DFT results

DFT (r2SCAN) run on orthorhombic barium diiodide (Pnma, no. 62), (010) surface, 8.2 Å film finished: electron affinity χ = 2.80 eV
DFT (PBEsol) run on Li4NCl (R-3m, no. 166), (11-20) surface, 5.4 Å film finished: electron affinity χ = 1.62 eV